Task: estimate the r2SCAN+rVV10 shifted to the HSE06 gap result for Cs2Ag2TiS4 (P42/mcm).
Answer: real part of the refractive index at 589 nm with the electric field perpendicular to c 2.39 and RI at 589 nm (along c) 2.29

Task: estimate the r2SCAN+rVV10 shifted to the HSE06 gap result for monoclinic Rb$_2$VPoSe$_2$ (C2/m).
Answer: index of refraction along b at a wavelength of 589 nm 2.20, index of refraction at 589 nm approximately perpendicular to the bc-plane 2.59 and n (λ = 589 nm, E at 9° to c) 3.01

Task: estimate the r2SCAN shifted to the HSE06 gap with spin–orbit coupling result for orthorhombic Li$_2$PoO$_3$ (Cmme).
Answer: index of refraction along a at a wavelength of 589 nm 2.24, index of refraction along b at a wavelength of 589 nm 1.92 and RI at 589 nm (along c) 1.81

Q: What does r2SCAN shifted to the HSE06 gap give for Ag3PS3 (C2/c)?
A: The n (λ = 589 nm, E at 3° to c) is 2.74, the index of refraction along b at a wavelength of 589 nm is 2.78 and the index of refraction at 589 nm approximately perpendicular to the bc-plane is 2.80.

Task: estimate the r2SCAN+rVV10 shifted to the HSE06 gap result for triclinic RbSeS$_2$ (P1).
Answer: n (λ = 589 nm, E at 39° to c) 2.15, index of refraction at 589 nm along a principal axis tilted 23° from b 2.93 and principal refractive index at 589 nm (51° from a) 4.49

Q: What does r2SCAN shifted to the HSE06 gap give for orthorhombic ordered Mg$_{0.75}$Zn$_{0.25}$O (Cmmm)?
A: The index of refraction along a at a wavelength of 589 nm is 1.79, the index of refraction along b at a wavelength of 589 nm is 1.79 and the RI at 589 nm (along c) is 1.78.

Task: estimate the r2SCAN shifted to the HSE06 gap result for triclinic Rb$_2$KHgF$_6$ (P-1).
Answer: RI (λ = 589 nm, close to the ac-plane normal) 1.45, principal refractive index at 589 nm (30° from a) 1.64 and n (λ = 589 nm, E at 31° to c) 1.65

Task: estimate the r2SCAN+rVV10 shifted to the HSE06 gap result for PtS2Cl8 (P21/c).
Answer: principal refractive index at 589 nm (6° from a) 2.27, index of refraction along b at a wavelength of 589 nm 2.40 and refractive index (589 nm, nearly ⊥ ab plane) 2.40

Q: What does r2SCAN shifted to the HSE06 gap give for KAg2F4 (C2/c)?
A: The index of refraction along b at a wavelength of 589 nm is 0.38, the refractive index (589 nm, nearly ⊥ ab plane) is 0.44 and the principal refractive index at 589 nm (10° from a) is 0.96.

Q: What does r2SCAN+rVV10 shifted to the HSE06 gap give for monoclinic TlIBr$_4$ (C2/c)?
A: The refractive index (589 nm, nearly ⊥ ab plane) is 2.58, the index of refraction along b at a wavelength of 589 nm is 2.61 and the principal refractive index at 589 nm (5° from a) is 3.49.

Q: What does r2SCAN shifted to the HSE06 gap give for monoclinic TlCrS$_2$ (P2$_1$/m)?
A: The principal refractive index at 589 nm (6° from a) is 3.83, the refractive index (589 nm, nearly ⊥ ab plane) is 4.02 and the index of refraction along b at a wavelength of 589 nm is 4.04.

Task: estimate the r2SCAN shifted to the HSE06 gap result for RbLi2Ga2(BO3)3 (P2/c).
Answer: principal refractive index at 589 nm (42° from a) 1.57, index of refraction along b at a wavelength of 589 nm 1.64 and n (λ = 589 nm, E at 44° to c) 1.64